First-principles data

[r²SCAN] trigonal Gd₆Al₂GeS₁₄ [P3, no. 143]: average Bader charge of Gd = 1.97 e, average Bader charge of Al = 2.35 e, average Bader charge of Ge = 1.44 e, average Bader charge of S = -1.28 e
[r²SCAN] Mg2NiRh [P4/mmm]: average Bader charge of Mg = 1.57 e, average Bader charge of Ni = -1.22 e, average Bader charge of Rh = -1.92 e